{"formula": "TbNi2Sb2", "sg": "P4/nmm", "case": "(100) surface", "xc": "DFT (r2SCAN)", "adsorption energy of whole CH4 in r2SCAN [eV]": -0.27}
{"formula": "LaRhP (112)", "sg": "I41md", "xc": "DFT (r2SCAN)", "adsorption energy of whole CH4 in r2SCAN [eV]": -0.18, "energy of CH4's fragments side by side in r2SCAN [eV]": -0.08}
{"formula": "Er3Cu4Si4 (121)", "sg": "Immm", "xc": "DFT (r2SCAN)", "adsorption energy of whole CH4 in r2SCAN [eV]": -0.29}
{"formula": "Zr2Ni2SnSb (101)", "sg": "P-4m2", "xc": "DFT (r2SCAN)", "adsorption energy of whole CH4 in r2SCAN [eV]": -0.33}
{"formula": "Dy3Ni2IrZn3 (11-21)", "sg": "P-62m", "xc": "DFT (r2SCAN)", "adsorption energy of whole CH4 in r2SCAN [eV]": -0.23}
{"formula": "HfPd2Pt", "sg": "P4/mmm", "case": "(111) surface", "xc": "DFT (r2SCAN)", "adsorption energy of whole CH4 in r2SCAN [eV]": -0.10, "energy of CH4's fragments side by side in r2SCAN [eV]": 0.09}
{"formula": "YNiP", "sg": "P63/mmc", "case": "(10-12) surface", "xc": "DFT (r2SCAN)", "adsorption energy of whole CH4 in r2SCAN [eV]": -0.18, "energy of CH4's fragments side by side in r2SCAN [eV]": -0.32}
{"formula": "AcPt3Al2 (11-21)", "sg": "P6/mmm", "xc": "DFT (r2SCAN)", "adsorption energy of whole CH4 in r2SCAN [eV]": -0.24, "energy of CH4's fragments side by side in r2SCAN [eV]": 0.68}
{"formula": "NiRuGe2 (100)", "sg": "P21", "xc": "DFT (r2SCAN)", "adsorption energy of whole CH4 in r2SCAN [eV]": -0.10}